When Au3NiSn4 [P2/m] is calculated with DFT-PBE, the mean bond length between the Ni site and its 8 nearest neighbours is 2.711 Å.